Calculated properties

With r2SCAN+rVV10, we obtain for the reaction O-H* + Hf(MeCp)2Me2 → O-Hf(MeCp)2Me* + CH4 (Hf(MeCp)2Me2 = dimethylbis(methylcyclopentadienyl)hafnium) at a full inhibitor layer of acetic acid (bound by AcOH + OH* → C2H3O2* + H2O; 6.7 per nm²), less one molecule per cell, on amorphous HfO2 with 6.7 OH per 100 Å² of surface (supercell area of 1.19 nm²) (remark: not checked against measurements; a surface atom is drawn up, over an unknown barrier; an unconfirmed saddle; one patch of a glass that a learned potential made) an ETS relative to the separated reactants of 0.60 eV, an activation barrier relative to the adsorbed state of 1.41 eV and a ΔETS = ETS(with inhibitor) − ETS(without inhibitor), best site on each surface of 1.12 eV.

Calculations on the reaction O-H* + Ru(EtCp)2 → O-Ru(EtCp)* + EtCpH (Ru(EtCp)2 = bis(ethylcyclopentadienyl)ruthenium) at a full inhibitor layer of butylphosphonic acid (bound by BuPO3H2 + OH* → PC4H10O3* + H2O; 3.4 per nm²) on amorphous SiO2 with 4.1 OH per 100 Å² of surface (supercell area of 1.45 nm²) with optB88-vdW//r2SCAN+rVV10 (remark: not checked against measurements; from a constrained structure, not a true saddle; one patch of a glass that a learned potential made; the slab has a lower form) yield an ETS relative to the separated reactants of 6.54 eV and an activation barrier relative to the adsorbed state of 7.70 eV.

Calculations on the reaction MoO2(acac)2 → C10H13MoO6* + H* (by C-H scission; MoO2(acac)2 = bis(acetylacetonato)dioxomolybdenum) at a full inhibitor layer of acetylacetone (enol) (bound by Hacac → C5H7O2* + ½ H2; 3.3 per nm²) on clean Mo(110) (supercell area of 1.54 nm²) with r2SCAN+rVV10 (remark: not checked against measurements; an unconfirmed saddle) yield an ETS relative to the separated reactants of 1.34 eV, an activation barrier relative to the adsorbed state of 2.23 eV and a ΔETS = ETS(with inhibitor) − ETS(without inhibitor), best site on each surface of 7.87 eV.

Calculations on the reaction HfCp(NMe2)3 → Hf(C5H5)(NMe2)2* + NMe2* (HfCp(NMe2)3 = (cyclopentadienyl)tris(dimethylamido)hafnium) at a full inhibitor layer of ethanethiol (bound by EtSH → C2H5S* + ½ H2; 6.1 per nm²) on bare W(110) (1.48 nm² cell) with optB88-vdW//r2SCAN+rVV10 (remark: not checked against measurements; from a constrained structure, not a true saddle) yield an ETS relative to the separated reactants of 5.16 eV, an activation barrier relative to the adsorbed state of 5.74 eV and a ΔETS = ETS(with inhibitor) − ETS(without inhibitor), best site on each surface of 7.40 eV.

Calculations on the reaction C4H10O3P* + H2O → BuPO3H2 + OH* at a full inhibitor layer of butylphosphonic acid (bound by BuPO3H2 → PC4H10O3* + ½ H2; 5.4 per nm²) on clean Cu(111) (supercell area of 1.48 nm²) with r2SCAN+rVV10 (remark: this method missed its lab check on layers' densities and losses; other bonds change too) yield an ETS relative to the separated reactants of 0.55 eV, an energy change of reaction from isolated reactants to adsorbed products of 0.10 eV, a ΔEr for non-interacting reactants going to non-interacting products of 1.71 eV and a desorption energy E_des of the gas-phase product of 1.61 eV.

With optB88-vdW//r2SCAN+rVV10, we obtain for the reaction [C2H3O2]* + MoO2Br2 → Br* + [C2H3O2]MoO2Br* at a full inhibitor layer of acetic acid (bound by AcOH → C2H3O2* + ½ H2; 5.6 per nm²) on bare TiN(100) (1.78 nm² cell) (remark: not checked against measurements; from a constrained structure, not a true saddle; the constraint may raise the top) an ETS relative to the separated reactants of 0.54 eV.

With r2SCAN+rVV10, we obtain for the etch step *Al + *OH + HF(g) + HF(g) → *Al-F + HF(g) + H2O(g) (HF turning OH into H2O, with a second HF as the proton's relay) on amorphous Al2O3 slab with an areal density of 7.2 OH per nm² (cell area 1.11 nm²) (remark: not checked against measurements; one patch of a glass that a learned potential made; the surface is metastable, as it has a lower form) a transition state energy with respect to the separated reactants of -1.30 eV, a reverse reaction barrier with the products still adsorbed of 0.49 eV and a highest overall barrier between any state and a later state, with the desorption step counted of 1.13 eV.

With rev-vdW-DF2//r2SCAN+rVV10, we obtain for the reaction N-H* + Mo(C6H6)2 → N-Mo(C6H6)(C6H6·H)* on amorphous Si3N4, surface groups: 4.3 NH2/nm² + 4.3 NH/nm² (supercell area of 1.16 nm²) (remark: r2SCAN+rVV10 missed its lab check on barriers; a lower path may exist; a structure isn't fully relaxed; an approximate top, which may be no true saddle; its edge-sharing tetrahedra may be unusually reactive; one patch of a glass that a learned potential made; the slab has a lower form) an ETS relative to the separated reactants of 1.10 eV.

With rev-vdW-DF2//r2SCAN+rVV10, we obtain for the reaction O-H* + MoO2Cl2 → O-MoO2Cl* + HCl at a full inhibitor layer of butylphosphonic acid (bound by BuPO3H2 + OH* → PC4H10O3* + H2O; 4.5 per nm²), less one molecule per cell, on hydroxylated m-ZrO2(-111) surface (4.5 bridging OH/nm²) (supercell area of 1.33 nm²) (remark: not checked against measurements; from a constrained structure, not a true saddle; the reference layer relaxed to a lower form) an ETS relative to the separated reactants of 0.53 eV, an activation barrier relative to the adsorbed state of 1.05 eV and a ΔETS = ETS(with inhibitor) − ETS(without inhibitor), best site on each surface of 2.25 eV.

Calculations on the reaction HfI4 → HfI3* + I* at a full inhibitor layer of acetylacetone (enol) (bound by Hacac → C5H7O2* + ½ H2; 2.5 per nm²), less one molecule per cell, on bare Ru(0001) (1.57 nm² cell) with r2SCAN+rVV10 (remark: not checked against measurements; from a constrained structure, not a true saddle; the inhibitors move aside, over an unknown barrier) yield an ETS relative to the separated reactants of -3.90 eV and a ΔETS = ETS(with inhibitor) − ETS(without inhibitor), best site on each surface of 1.67 eV.

With r2SCAN on r2SCAN+rVV10 geometries, we obtain for the reaction Si-CH3 + H2 → Si-H + CH4 of one molecule with one Si-CH3 bond in a-SiCN:H with 39 at.% H (modeled as Si36N22C28H54) (for one 1.85 Å Si–C bond selected for low product energy, attacked Si coordinated by 2 N and 2 C, leaving C by 3 H and 1 Si, at 108°, 110° and 114° to the breaking bond) (remark: barely checked against measurements; the glass is a bond-switching model; other bonds change too; probably about 0.2 eV too low, to judge by coupled cluster on molecules) an E(TS) − E(free molecule) − E(empty glass) of 2.88 eV and an ETS − E(lowest state of the molecule beside the bond) of 2.85 eV.

Calculations on the reaction Si-O + NH3 → Si-NH2 + H-O of one molecule with one Si-O bond in amorphous phase of Si4O5N2 (attack on Si bonded to 3 O and 1 N, cleaving one typical 1.62 Å bond to O that bridges 2 Si at 124°) with r2SCAN on r2SCAN+rVV10 geometries (remark: barely checked against measurements; a learned potential made the glass; probably about 0.2 eV too low, to judge by coupled cluster on molecules; the attacked bond doesn't fully break) yield an E(TS) − E(free molecule) − E(empty glass) of 2.50 eV and an ETS − E(lowest state of the molecule beside the bond) of 2.52 eV.

Calculations on the reaction Ru(EtCp)2 → C14H17Ru* + H* (by C-H scission; Ru(EtCp)2 = bis(ethylcyclopentadienyl)ruthenium) at a full inhibitor layer of acetic acid (bound by AcOH → C2H3O2* + ½ H2; 6.8 per nm²) on clean Co(0001) (supercell area of 1.47 nm²) with r2SCAN+rVV10 (remark: not checked against measurements; an unconfirmed saddle; the inhibitors move aside, over an unknown barrier) yield an ETS relative to the separated reactants of 1.48 eV, an activation barrier relative to the adsorbed state of 1.98 eV and a ΔETS = ETS(with inhibitor) − ETS(without inhibitor), best site on each surface of 2.10 eV.

Calculations on the reaction [C4H9O3P]H* + HfCl4 → [C4H9O3P]HfCl3* + HCl at a full inhibitor layer of butylphosphonic acid (bound by BuPO3H2 + OH* → PC4H10O3* + H2O; 3.4 per nm²) on amorphous MoO3, OH coverage 4.1 nm⁻² (native MoOx model) (supercell area of 1.46 nm²) with r2SCAN+rVV10 (remark: not checked against measurements; from a constrained structure, not a true saddle; one patch of a glass that a learned potential made) yield an ETS relative to the separated reactants of -0.94 eV.